Task: estimate the PBE+D3 result for Cd3SSeTe (P3m1, trigonal).
Answer: formation energy -0.54 eV per atom

Q: What does SevenNet-0 (machine-learned potential) give for Fe3Ni2 (C2/m, monoclinic)?
A: The formation energy is -0.01 eV per atom.

Q: What does DFT-PBEsol give for Ca6AuSiN2 (Fm-3m, cubic)?
A: The formation energy is -0.75 eV per atom.

Task: estimate the PET-OMat-S (machine-learned potential) result for In2Ga2SbAs2P (Pmm2).
Answer: formation energy -0.21 eV per atom

Q: What does r²SCAN+D4 give for 4H-SiC (P63mc starting geometry (form 2)) (remark: doubtful: it includes the strain energy of another functional's geometry)?
A: The formation energy is -0.38 eV per atom.
In experiments on it, the formation enthalpy is -66.6 kJ/mol (4H).

Task: estimate the WC result for IrNiSi2 (Pmn21) (remark: doubtful: it includes the strain energy of another functional's geometry).
Answer: formation energy -0.67 eV per atom

Task: estimate the rev-vdW-DF2 result for GaGeN2 (P63/mmc) (remark: doubtful: it includes the strain energy of another functional's geometry).
Answer: formation energy 0.34 eV per atom

Task: estimate the DFT-r2SCAN result for InB2Sb3 (Imm2, orthorhombic).
Answer: formation energy 0.31 eV per atom

Task: estimate the PBE+U result for LiTlMn4O10 (Pm, monoclinic).
Answer: formation energy -1.53 eV per atom

Task: estimate the DFT-PBEsol result for YGaP2 (P3m1, trigonal).
Answer: formation energy -0.56 eV per atom

Task: estimate the DFT-r2SCAN result for CdCuSSe (Pmm2, orthorhombic) (remark: doubtful: it includes the strain energy of another functional's geometry).
Answer: formation energy -0.42 eV per atom

Task: estimate the rSCAN result for SrNbO2Se (P4/mmm, tetragonal) (remark: doubtful: it includes the strain energy of another functional's geometry).
Answer: formation energy -2.33 eV per atom

Task: estimate the DFT-r2SCAN result for HfWSe4 (Pc) (remark: doubtful: it includes the strain energy of another functional's geometry).
Answer: formation energy -0.64 eV per atom

Task: estimate the DFT (LDA) result for ordered Na0.25Li0.75H (Pmmm, orthorhombic).
Answer: formation energy -0.49 eV per atom

Q: What does DFT (LDA) give for ordered Ba0.5Sr0.5HfO3 (Imm2, orthorhombic) (remark: doubtful: it includes the strain energy of another functional's geometry)?
A: The formation energy is -3.71 eV per atom.

Q: What does DFT-PBEsol give for ZrGeSi2S8 (I-4, tetragonal)?
A: The formation energy is -0.58 eV per atom.